First-principles data

Compound, Symmetry, Theory, Theoretical band gap [eV]
SnCr2Tl2S6, "P-31m, #162", r²SCAN, 0.97
Ga2InTlI4, "P2/m, #10", HSE, 1.65
Y5SbS4, "Immm, #71", HSE, 0.00
Fe2CrO5, Cmcm, r2SCAN+U, 0.89
PdAgLiBr6, "P-31c, #163", r2SCAN+rVV10, 0.59
CmVO4, "I41/amd, #141", HSE, 4.21
Cr2Cs3Br9, "P63/mmc, #194", HSE, 2.96
AcTl5S4, "C2/m, #12", HSE, 1.00